First-principles data

DFT-r2SCAN predicts that the (1 0 1) facet of Ca<sub>4</sub>AlSn<sub>3</sub> in I4/mcm (8.0 Å thick film) has a specific surface energy of 0.85 J/m2.